Computed values

compound & symmetry & system & method & surface energy [J/m²] \\
\hline
MgHfGa$_2$ & P4/mmm, tetragonal & (100) slab & DFT (PBEsol) & 1.3 \\